Simulation summary

r²SCAN on HSE06 geometries run on theta-Al2O3, N replacing O (NO), charge +2, spin 1/2, on the O site with 3 Al at a mean 1.83 Å, about C1 symmetry, nucleus: Al with 5 O at 1.85 to 2.01 Å and 1 N at 2.08 Å, 2.08 Å from the atom with the most spin (remark: the isotropic part lacks core polarization) finished: ²⁷Al Fermi contact coupling A_iso = -15.4 MHz, ²⁷Al anisotropic hyperfine constant b (A∥ = a + 2b) = 1.09 MHz
DD-PBE0 on HSE06 geometries run on wurtzite AlN, As replacing Al (AsAl), charge -1, spin 1/2, about Cs symmetry, nucleus: Al with 4 N at 1.89 to 1.90 Å, 2.81 Å from the atom with the most spin, mean of 2 alike (remark: this charge is never the stable one; the isotropic part lacks core polarization) finished: ²⁷Al Fermi contact coupling A_iso = -2.06 MHz, ²⁷Al anisotropic hyperfine constant b (A∥ = a + 2b) = 1.98 MHz